When N(CH₃)₂ on Ru(0001) is calculated with rev-vdW-DF2, the Bader charge on the adsorbate (net) is -0.29 e, the ΔΦ (after minus before adsorption) at one adsorbate per 1.02 nm² is -0.83 eV and the highest-frequency harmonic mode of the adsorbate is 2955 cm^-1.
We ran rev-vdW-DF2 on MoOI₂ on Mo(110) with 14.3 preadsorbed Si atoms per nm² (A = 1.12 nm²) (remark: the surface itself rearranges) and found that its Bader charge on the adsorbate (net) is -1.75 e, its work function change upon adsorption, ΔΦ is -0.23 eV and its highest-frequency harmonic mode of the adsorbate is 540 cm^-1.